formula  case  theory  remark  log10 of the first-order rate constant for reaction of the adsorbed species, in s⁻¹, at 250 °C
W (110), bare  reaction [C3H8N]* + HfCp(NMe2)3 → NMe2* + [C3H8N]Hf(C5H5)(NMe2)2* (HfCp(NMe2)3 = (cyclopentadienyl)tris(dimethylamido)hafnium) at a full inhibitor layer of trimethylamine (bound by NMe3 → C3H8N* + ½ H2; 3.4 per nm²), 10 Pa gas pressure, 1.48 nm² cell  transition-state theory on optB88-vdW//r2SCAN+rVV10  not checked against measurements; from a constrained structure, not a true saddle; with estimated vibrations  -23.0